## fragmentation of surface-bound Ru(cyclo[CH2CHCHCHCHCH]) into Ru and cyclo[CH2CHCHCHCHCH] adsorbates on the (110) face of RuAl (Al/Ru-terminated)
RPBE//rev-vdW-DF2 results
remark: an adsorbate's ring lies on the surface, and has nearly left its metal; DFT didn't follow the whole path; further bonds break past the saddle
Ea from the adsorbed reactant: 1.34 eV

## elementary step Ru(dmpd)2* → Ru(CH3C(CH2)CHC(CH2)CH2)(dmpd)* + H* on NH-precovered Ru(10-15) (5.9 NH/nm²), 1.69 nm² cell, dmpd: 2,4-dimethylpentadienyl
rev-vdW-DF2 results
remark: this method missed its lab check on clean surfaces' barriers; the layer rearranges into a higher form than its reference, and a lower one may exist; the search may have missed a lower arrangement of the layer
Ea from the adsorbed reactant: 0.51 eV
energy of the activated complex relative to the reactant in the gas phase: -1.24 eV
transition-state destabilisation relative to the clean surface, both energies referenced to the gas (positive = less stable): 2.78 eV

## the reaction CH3OH* → CH2OH* + H* on Mo(321) precovered with 1.8 acac per nm², 1.67 nm² cell, acac: acetylacetonate
RPBE//rev-vdW-DF2 results
remark: the layer has a lower arrangement that the search missed
Ea from the adsorbed reactant: 0.92 eV
Ea of the reverse step, with the products adsorbed apart as the reference: 0.97 eV

## elementary step SiH2I2* → SiH2I* + I* on NiSi(111) (Ni/Si termination) precovered with 5.2 I nm⁻², 1.16 nm² cell
optB88-vdW//rev-vdW-DF2 results
remark: the same calculation in rev-vdW-DF2 missed its lab check on clean surfaces' barriers; it may split as it lands; the surface itself rearranges
Ea from the adsorbed reactant: 1.66 eV

## elementary step HCOOH* → COOH* + H* on CH2CHCH2-covered Rh(111) with 3.0 preadsorbed CH2CHCH2 per nm², 1.01 nm² cell
r²SCAN+rVV10//rev-vdW-DF2 results
remark: the same calculation in rev-vdW-DF2 missed its lab check on clean surfaces' barriers; the slab's lower magnetic state isn't used
Ea from the adsorbed reactant: 0.27 eV

## reaction Al(Me-amd)Cl* → AlCl* + Me-amd* on Al-terminated NiAl(100), Me-amd: N,N'-dimethylacetamidinate
optB88-vdW//rev-vdW-DF2 results
remark: the same calculation in rev-vdW-DF2 missed its lab check
Ea from the adsorbed reactant: 0.72 eV

## the reaction SiF4* → SiF3* + F* on Ir(100)
rev-vdW-DF2 results
remark: this method missed its lab check
Ea from the adsorbed reactant: 0.85 eV
energy of the activated complex relative to the reactant in the gas phase: 0.64 eV

## the reaction CHN(C)CHCHN* → CHCHN* + CHNC* on Co/Si-terminated CoSi2(110)
r²SCAN+rVV10//rev-vdW-DF2 results
remark: the same calculation in rev-vdW-DF2 missed its lab check; the surface itself rearranges; the barrier may be far too high, as the path may not begin at the reactant's lowest pose
Ea from the adsorbed reactant: 0.76 eV